Computed values

Calculations on Sr2MnHgO2Se2 (Cm) with HSEsol yield a hole conductivity effective mass (directional harmonic mean) of 0.437 m0 and a maximum local spin moment of 3.985 μB.